Calculated properties

* ZrRhIn [P-62m]: DFT-r2SCAN shear modulus 29 GPa, Young's modulus 80 GPa
* CaSi<sub>2</sub>SnSr [#62]: DFT-r2SCAN shear modulus 32 GPa, Young's modulus 78 GPa
* Al<sub>6</sub>Mg<sub>5</sub>O<sub>14</sub> [#2]: DFT-r2SCAN shear modulus 110 GPa, Young's modulus 275 GPa
* Cd(IO3)2 [P21/c]: r2SCAN+rVV10 shear modulus 25.9 GPa, Young's modulus 63.6 GPa
* PdCu3 [I4/mmm]: DFT-r2SCAN shear modulus 55 GPa, Young's modulus 149 GPa
* C<sub>3</sub>MoV<sub>2</sub> [#187]: DFT-r2SCAN shear modulus 199 GPa, Young's modulus 498 GPa
* Mn<sub>2</sub>O<sub>9</sub>PbSi<sub>2</sub>Sr [#29]: r2SCAN+U shear modulus 48 GPa, Young's modulus 122 GPa
* AgTe<sub>3</sub> [#139]: DFT-r2SCAN shear modulus 19 GPa, Young's modulus 50 GPa
* CN<sub>3</sub>Th<sub>4</sub> [#221]: DFT-r2SCAN shear modulus 91 GPa, Young's modulus 234 GPa
* ordered Ge<sub>0.5</sub>Si<sub>0.5</sub>As [#160]: r2SCAN+rVV10 shear modulus 28 GPa, Young's modulus 67 GPa
* calcium metavanadate [#12]: r2SCAN+U shear modulus 29 GPa, Young's modulus 69 GPa
* Mo<sub>2</sub>TcV [#225]: DFT-r2SCAN shear modulus 120 GPa, Young's modulus 312 GPa
* As<sub>2</sub>Sb<sub>4</sub>Te<sub>3</sub> [#5]: r2SCAN+D4 shear modulus 24 GPa, Young's modulus 59 GPa
* OSeZn<sub>2</sub> [#122]: DFT-r2SCAN shear modulus 35 GPa, Young's modulus 95 GPa
* TiNbS4 [P2/m]: r2SCAN+rVV10 shear modulus 33 GPa, Young's modulus 80 GPa
* realgar (As4S4) [P21/c]: r2SCAN+rVV10 shear modulus 8 GPa, Young's modulus 20 GPa
* MgO<sub>4</sub>SiV [#62]: r2SCAN+U shear modulus 77 GPa, Young's modulus 194 GPa
* Al2Ge2S7 [Pmn21]: DFT-r2SCAN shear modulus 17 GPa, Young's modulus 40 GPa
* BGd<sub>3</sub>Si<sub>3</sub> [#44]: DFT-r2SCAN shear modulus 74 GPa, Young's modulus 178 GPa
* LuScAl2O6 [Ibca]: DFT-r2SCAN shear modulus 99 GPa, Young's modulus 251 GPa
* BeNd<sub>2</sub>O<sub>4</sub> [#14]: DFT-r2SCAN shear modulus 71 GPa, Young's modulus 182 GPa
* bismuth sesquioxide [#205]: DFT-r2SCAN shear modulus 17 GPa, Young's modulus 44 GPa [experimental value: Bi2O3 (β (tetragonal)): Young's modulus = 90 GPa (490 nm film on fused quartz, (021) oriented, nanoindentation)]
* Li4BaSe3 [R-3m]: r2SCAN+rVV10 shear modulus 26 GPa, Young's modulus 62 GPa
* Cu<sub>2</sub>H<sub>2</sub>Pt<sub>3</sub>Zn [#123]: DFT-PBEsol shear modulus 63 GPa, Young's modulus 172 GPa